Simulation summary

HSE06 hybrid DFT gives the Al–N complex (Al_Ge–N_Ge) in α-germanium (at the measured lattice, charge -1, spin 1/2, about Cs symmetry, nucleus: Ge with 4 Ge at 2.44 to 2.45 Å, 2.45 Å from the atom with the most spin, mean of 2 alike) (remark: this charge is never the stable one; the isotropic part lacks core polarization) a principal HFCC A(⁷³Ge), smallest in magnitude of -3.21 MHz, a germanium-73 hyperfine tensor eigenvalue with the middle absolute value of -4.14 MHz and a largest-magnitude principal value of the ⁷³Ge hyperfine tensor of -9.67 MHz.